{"compound": "gaseous Ga(NMe2)2", "system": "name: bis(dimethylamido)gallium", "method": "ωB97M-V//ωB97X-D3(BJ)", "change in the cation's energy on relaxing from the neutral's geometry [eV]": -1.14, "change in the anion's energy on relaxing from the neutral's geometry [eV]": -0.48}
{"compound": "ZrO₂, tetragonal, S.G. P42/nmc, 6.25% of cation sites occupied by Ce", "system": "in-plane cell vectors of the polar phase's (001) plane scaled by 0% biaxial strain, own orientation of lowest energy, one special quasi-random Zr₃₀Ce₂O₆₄ cell", "method": "r2SCAN+rVV10", "remark": "not checked against measurements", "theoretical band gap (counting any defect levels) [eV]": 2.7}
{"compound": "scission of surface-bound CCCCC into surface-bound CCC and C2 on the Ni/Si termination of NiSi(111)", "method": "harmonic transition-state theory on optB88-vdW//rev-vdW-DF2", "remark": "the same calculation in rev-vdW-DF2 missed its lab check on barriers; the surface itself rearranges", "log10 of the forward rate constant in s⁻¹ (200 °C)": -0.2, "log10 of the forward rate constant in s⁻¹ (300 °C)": 2.3, "log10 of the forward rate constant in s⁻¹ (400 °C)": 4.0}
{"compound": "clean Cu(111) surface", "system": "reaction HfCp(OMe)3 → Hf(OMe)3* + C5H5* (HfCp(OMe)3 = (cyclopentadienyl)trimethoxohafnium), at a gas pressure of 10 Pa, in a 0.88 nm² simulation cell", "method": "transition-state theory on rev-vdW-DF2//r2SCAN+rVV10", "remark": "this method missed its lab check on sticking probabilities; crowded by its periodic images; the product can fall back, so it assumes a further step that takes 1 s; with estimated vibrations", "log10 of the net rate per site in s⁻¹, ignoring competing reactions (150 °C)": -3.8, "log10 of the net rate per site in s⁻¹, ignoring competing reactions (250 °C)": -5.9, "log10 of the net rate per site in s⁻¹, ignoring competing reactions (350 °C)": -7.6, "log10 of the net rate per site in s⁻¹, ignoring competing reactions (450 °C)": -8.8}
{"compound": "Ti on W's site in free-standing monolayer 2H-WS2", "method": "HSE06 hybrid DFT", "remark": "a lower bound, as the guest's own compounds aren't counted; not checked against measurements", "formation energy when neutral (W-rich, with Ti from hcp Ti) [eV]": -0.25, "formation energy when neutral (S-rich, with Ti from hcp Ti) [eV]": -3.00}
{"compound": "polar dissociation of an isolated AsO₂I molecule to AsO₂⁻ and I⁺ by electron impact", "method": "CCSD(T)//ωB97X-D3(BJ)", "remark": "not checked against measurements", "thermochemical threshold energy at 0 K [eV]": 8.26}
{"compound": "amorphous InGaZnO₄", "system": "Zn atom (neighbours O at 1.97, 1.99, 2.02, 2.23 and 2.33 Å; nearest metal Zn at 2.78 Å; 3.89 Å from the defect) at interstitial H (charge +1; as a hydroxyl; nearest metals Ga at 2.3 Å, Ga at 2.4 Å, Zn at 2.6 Å, Zn at 2.6 Å and Ga at 2.9 Å)", "method": "r2SCAN meta-GGA", "remark": "not checked against measurements; a learned potential made the glass; without the cell's charged background, about 0.2 eV higher per unit of positive charge; with the core hole its sign may differ", "initial-state Zn 1s binding-energy shift (relative to its element's mean in the defect-free film) [eV]": 0.08, "initial-state Zn 1s binding-energy shift (relative to the same atom without the defect) [eV]": 0.60}
{"compound": "TiAl₂", "space_group": "#65", "system": "Al interstitial (Alᵢ), a < b setting", "method": "r2SCAN + defect scattering theory", "remark": "not checked against measurements; a host atom left its site as it relaxed; another form has nearly the same energy", "residual resistivity in the dilute limit (averaged over directions) [μΩ cm per at.%]": 16.1, "residual resistivity in the dilute limit (along a) [μΩ cm per at.%]": 10.3, "residual resistivity in the dilute limit (along b) [μΩ cm per at.%]": 14.4, "residual resistivity in the dilute limit (along c) [μΩ cm per at.%]": 23.5}
{"compound": "reaction Zn(N(CH3)2)(C2H5)* → Zn(C2H5)* + N(CH3)2* on W(110)", "method": "RPBE//rev-vdW-DF2", "remark": "this method puts whole depositions too far uphill", "reaction energy (each species adsorbed separately) [eV]": -0.55}
{"compound": "Ta (single atom) / free-standing pristine 1L 1T-HfSe₂", "method": "HSE06+rVV10 on r2SCAN+rVV10 geometries", "remark": "the same calculation in r2SCAN+rVV10 missed its lab check; may not be converged", "binding energy (at its deepest site, against the free atom, positive if bound) [eV]": 4.77, "energy relative to the free atom (at the transition state for passing through) [eV]": -3.25}
{"compound": "slab model of the monoclinic HfO₂ (1̄01) surface (P21/c, free-standing, 8 cation layers)", "system": "ε∥ = +3% (biaxial), no surface passivation", "method": "r2SCAN+rVV10", "remark": "not checked against measurements", "mean bond length of O bound to 2 cations (at the surface) [Å]": 2.01, "mean Bader charge of O bound to 2 cations (at the surface) [e]": -1.30, "mean bond length of O bound to 3 cations (at the surface) [Å]": 2.11, "mean Bader charge of O bound to 3 cations (at the surface) [e]": -1.31}
{"compound": "amorphous GaZnO_x (Ga/Zn = 1/5)", "system": "O atom (bonded to 4 Zn at 1.92 to 1.95 Å), melt-quench model no. 2, without defects", "method": "HSE06 on r2SCAN geometries", "remark": "such values missed their lab check; a learned potential made the glass", "quadrupole coupling C_Q of ¹⁷O [MHz]": 2.35}